Simulation summary

AgCuZnGeTe4 in I-4 / r²SCAN+rVV10 / density 5.99 g/cm³ / energy above competing phases 24 meV/atom / cohesive energy 3.04 eV/atom
Ga2Si2O7 in P21/c / r2SCAN / bulk modulus 130 GPa
Fe11Si5 in Pm-3m / r2SCAN (remark: not an altermagnet) / spin polarisation of a current along its best direction 0.00 % / largest altermagnetic splitting 0.00 eV / mean altermagnetic splitting 0.000 eV
double perovskite Ba2MgMoO6 / AFQMC on cohesion (with the RPA's size correction) / cohesive energy by AFQMC 5.716 eV per atom / share of the cohesive energy that comes from correlation 46 %
Ca3Si2As4 in P21/c / HSE06 / computed least direct gap 1.43 eV
Ba2ZnSi2O7 in C2/c / r2SCAN / density 4.72 g/cm³ / energy above competing phases -18 meV/atom / cohesive energy 5.87 eV/atom [experiment: Ba2ZnSi2O7 (C2/c): density = 4.75 g/cm³ (Eu-doped)]
Fe4Al3Si in P4/mmm / PBEsol (remark: the magnetic order is undecided) / largest atomic moment 0.68 μB / magnetisation 0.22 T / size of the spin polarisation at Fermi level 56 % / lead of parallel spins over the best other order 2 meV per magnetic atom
Zr2Al3C4 in P63/mmc / r2SCAN / bulk modulus 201 GPa [experiment: Zr2Al3C4 (P63mc): bulk modulus = 195 GPa (ceramic)]
K3SbS4 in I-43m / r2SCAN / net magnetic moment 0.00 μB per atom
half-Heusler MgCuSb in F-43m, (210) surface / r2SCAN / surface energy 0.88 J/m²
chalcopyrite CdSnP2 in I-42d / r²SCAN+rVV10 / shear modulus 31 GPa / Young's modulus 81 GPa
Ho4PdGa12(110) slab in Im-3m / r2SCAN / surface energy 1.15 J/m²
HfPd7As2 in I4/mmm / r²SCAN+rVV10 / density 11.00 g/cm³ / energy above competing phases 16 meV/atom / cohesive energy 4.97 eV/atom / states at Fermi level 0.46 per eV per atom
Li24Mn7Cr5O36 in P1 / r²SCAN+U (remark: the magnetic order is undecided) / net magnetic moment 0.43 μB per atom
Ca3SbP in Pm-3m, (110) surface / r²SCAN+rVV10 (remark: perhaps lowered by a distortion) / surface energy 1.29 J/m²
CrRu in P63/mmc / r2SCAN / density 10.12 g/cm³ / energy above competing phases 205 meV/atom / cohesive energy 4.69 eV/atom / states at Fermi level 0.64 per eV per atom